DFT results

With r2SCAN+rVV10, we obtain for the etch step (*O)2Si(OH)2 + H2O(g) + H2O(g) → (*O)Si(OH)3 + *OH + H2O(g) (H2O breaking the Si-O back bond, with a second H2O as the proton's relay; once the site has reacted with 1 H2O) on amorphous SiO$_2$ with a surface concentration of 1.4 free –OH sites/nm² (at the Si that starts bonded to O at 1.61, O at 1.63, O at 1.63 and O at 1.64 Å, whose 1.61 Å bond breaks, 1.45 nm² cell) (remark: one patch of a glass that a learned potential made; one site of one small amorphous model; the saddle may be that of another motion; the surface is metastable, as it has a lower form) a ΔE$_{ZPE}$, adsorbed reactant to TS of -0.01 eV and a transition-state ZPVE relative to that of the separated reactants of 0.20 eV.